First-principles data

Crystal	Symmetry	Case	Theory	Remark	Result
hcp Mg	-	(11-20) biaxial strain, ε = -3.6%	PBE	-	frequency of the lowest Γ-point optical mode (negative values denote imaginary frequencies) 117.2 cm-1
LuCs3Br6	Fm-3m	under 1.5 GPa pressure	RPBE	doubtful	directional harmonic mean hole mass ⟨1/m_h*⟩⁻¹ 2.422 m0